Simulation summary

Q: What does PBEsol give for a B interstitial (B_{i}) in rock-salt TaC [Fm-3m, no. 225] (ground-state configuration along the migration path) (remark: a rival form or path lies close; not checked against measurements)?
A: The V_rel is 7.3 Å³.

Task: estimate the HSE06 result for W on In's site next to interstitial O in InGaZnO4 [P2/m] (with its cations ordered, in its lowest form at each charge) (remark: not checked against measurements).
Answer: relaxation volume at charge +3, Fermi level at the top of the valence band 16.4 Å³, relaxation volume for q = +3, E_F at the CBM 27.5 Å³, slope of defect formation energy vs. (001) biaxial tensile strain, charge state +3, Fermi level at VBM 230 meV/% and formation energy strain slope, uniaxial tension ∥ [100], q = +3, E_F − E_VBM = 0 0 meV/%